Simulation summary

Boltzmann equation in PET-OMAD, on a structure that the potential relaxed and DFT didn't predicts that Cs₃CuTiSe₄ in P2/c, #13 (temperature: 200) has a share of the lattice thermal conductivity that is tunnelling between modes at 200 K by the Boltzmann equation in a learned potential of 31 %, a share of the heat-carrying phonons' scattering that is by four-phonon collisions at 200 K by the Boltzmann equation in a learned potential of 14 % and a free path beyond which half of the heat is carried at 200 K by the Boltzmann equation in a learned potential of 3.0 nm.
Boltzmann equation in PET-OMAD, on a structure that the potential relaxed and DFT didn't predicts that Cs₃CuTiTe₄ in P2/c, #13 (temperature: 200) has a share of the lattice thermal conductivity that is tunnelling between modes at 200 K by the Boltzmann equation in a learned potential of 31 %, a share of the heat-carrying phonons' scattering that is by four-phonon collisions at 200 K by the Boltzmann equation in a learned potential of 17 % and a free path beyond which half of the heat is carried at 200 K by the Boltzmann equation in a learned potential of 4.6 nm.